HSE06 predicts that the (11-20) surface of YbPt2B (P6222) (6.2 Å film) has a work function of 3.88 eV.
r²SCAN gives the (11-20) surface of MgZnIn (P-6m2) (6.9 Å film) a surface energy of 0.66 J/m2.
WC gives orthorhombic antimony oxysulfide (Cmc21, no. 36) (remark: doubtful: it relaxed to a cell whose proportions differ from the given one's by over 8%; without LO-TO splitting) a highest zone-center phonon of 443 cm-1.
HSE06 gives a (11-20) film of RbScS2 (about 10 Å thick, with Cs for the outermost Rb) a computed band gap of 2.75 eV.